Ba-doped monoclinic Hf$_{0.5}$Zr$_{0.5}$O$_{2}$ (P21/c) with Ba on 9.38% of cation sites and charge-compensating vacancies on 4.69% of O sites, stress-free, one quasi-random Zr15Hf14Ba3O61 cell by r2SCAN+rVV10 => effective coordination number of Ba 6.4, mean bond length of Ba 2.581 Å, effective coordination number of Hf 6.3, mean bond length of Hf 2.112 Å, effective coordination number of Zr 6.4, mean bond length of Zr 2.138 Å
polar orthorhombic (Pca21) Hf0.5Zr0.5O2 with Ba on 6.25% of the cation sites and Ta on 12.5% of the cation sites, stress-free, one quasi-random Hf13Zr13Ta4Ba2O64 cell by r2SCAN+rVV10 => effective coordination number of Ba 6.8, mean bond length of Ba 2.508 Å, effective coordination number of O 3.2, mean bond length of O 2.124 Å
polar orthorhombic (Pca21) Hf$_{0.5}$Zr$_{0.5}$O$_{2}$ with Ba on 3.12% of the cation sites and compensating vacancies on 1.56% of the O sites, (001) film at -2% biaxial strain, one quasi-random Zr16Hf15BaO63 cell by r2SCAN+rVV10 => effective coordination number of Ba 6.9, mean bond length of Ba 2.581 Å, effective coordination number of Hf 6.7, mean bond length of Hf 2.114 Å, effective coordination number of Zr 6.6, mean bond length of Zr 2.129 Å
polar orthorhombic (Pca21) HfO$_{2}$ with Ba on 3.12% of the cation sites and compensating vacancies on 1.56% of the O sites, stress-free, one quasi-random Hf31BaO63 cell by r2SCAN+rVV10 => effective coordination number of Ba 6.9, mean bond length of Ba 2.589 Å, effective coordination number of Hf 6.7, mean bond length of Hf 2.129 Å, effective coordination number of O 3.3, mean bond length of O 2.129 Å
polar orthorhombic (Pca21) ZrO$_{2}$ with Ba on 3.12% of the cation sites and compensating vacancies on 1.56% of the O sites, (001) film at +1% biaxial strain, one quasi-random Zr31BaO63 cell by r2SCAN+rVV10 => effective coordination number of Ba 7.0, mean bond length of Ba 2.608 Å, effective coordination number of Zr 6.6, mean bond length of Zr 2.149 Å, effective coordination number of O 3.3, mean bond length of O 2.150 Å